[r2SCAN meta-GGA] FeMnSi2 in P21: density = 6.11 g/cm³, energy above competing phases = 37 meV/atom, cohesive energy = 4.60 eV/atom, states at Fermi level = 0.50 per eV per atom
[DFT (PBEsol)] TiZr2N in Immm: magnetic moment = 0.00 μB/atom
[a learned potential, in random cells that it relaxed and DFT didn't] Li5GaGe2O8 in Cc, pair: Ga Li: ordering energy by a learned potential, in cells that it relaxed and DFT didn't = 49 meV per atom
[r2SCAN meta-GGA] BeFe2Si in I4/mmm, (001)-oriented surface: surface energy = 2.43 J/m2
[r2SCAN meta-GGA] InTi5 in Cmmm: largest atomic moment = 1.15 μB, magnetisation = 0.00 T, size of the spin polarisation at Fermi level = 0.00 %, lead of parallel spins over the best other order = -47 meV per magnetic atom
[HSE06 hybrid DFT] wurtz-stannite MgCu2SiSe4: energy of the cheapest swap of two unlike atoms = 0.29 eV
[r2SCAN meta-GGA] mayenite electride (C12A7:e-) (remark: with most of the surface rearranged): elongation of the equilibrium shape = 1, flatness of the equilibrium shape = 1, mean surface energy of the equilibrium shape = 1.131 J/m², formation energy of a 5 nm particle = -3.144 eV per atom, sphericity of the equilibrium shape = 0.97
[r2SCAN meta-GGA] AlIn2N3 in Cmc21, (100)-oriented surface: ionization potential = 5.29 eV
[r2SCAN meta-GGA] AuCu3-type YIn3 in Pm-3m: shear modulus = 26 GPa, Young's modulus = 68 GPa
[r2SCAN meta-GGA] W2Ta3 in I4/mmm, (107)-oriented surface: work function = 4.49 eV
[r2SCAN+rVV10] Zn3Nb3N in Fd-3m: volume = 13.9 Å³/atom
[r2SCAN+rVV10] Pb3TlSe4 in Cmmm, (130)-oriented surface: work function = 4.62 eV